r²SCAN+rVV10 gives the band of the torsion of CH3 bonded to N (mixed with the skeletal bend at Hf bonded to three N and two O; rock of CH3 bonded to N; 2 modes per cell) at the reacting site after the step B-O-H* + Hf(NMe2)4 → B-O-Hf(NMe2)3* + HNMe2 (earlier: BCl3 binds at O-H and loses Cl as HCl, then H2O replaces the grafted group's Cl with OH, releasing HCl (twice)) on α-cristobalite SiO2(101) with 4.9 single silanols per nm² (1.6 nm² cell) (remark: the product may have lower forms; less sure, as it couples to atoms that were held) a share of the named motion in the band of 40 %.